Calculated properties

- amorphous InGaZnO4 (cooled at 270 K/ps), O atom (bonded to 1 In, 1 Ga and 1 Zn at 1.82 to 2.02 Å), defect-free, quenched sample 6: r2SCAN with semicore states (remark: such values missed their lab check; a learned potential made the glass) C_Q(¹⁷O) 5.57 MHz